DFT results

formula, space group, system, functional, computed bandgap energy [eV]
MgCd3S2Se2, "R3m, no. 160", pressurized to 6 GPa, HISS, 2.4
YScInN3, "P3m1, no. 156", -, DD-RSH-CAM, 2.3
Sc4OSe3, Cmmm, -, HSE06, 0.0
CaIrCoSi2, "I-4m2, no. 119", -, optPBE-vdW, 0.0